Computed values

free-standing (100) slab of tetragonal (P42/nmc) ZrO2 with 8 cation layers, indexed on a 3.6 × 3.6 × 5.2 Å cell, at +3% biaxial strain, bare | HSE06 on r²SCAN+rVV10 geometries (remark: not checked against measurements) | energy of the corresponding bulk at the same strain with respect to unstrained monoclinic (P21/c) bulk 146.7 meV per cation
a free-standing (111) film of 5 cation layers cut from cubic P-43m HfO2, at -6% biaxial strain, bare, held to its symmetry | LDA on r²SCAN+rVV10 geometries (remark: not checked against measurements) | energy of the corresponding bulk at the same strain with respect to unstrained monoclinic (P21/c) bulk 272.9 meV per cation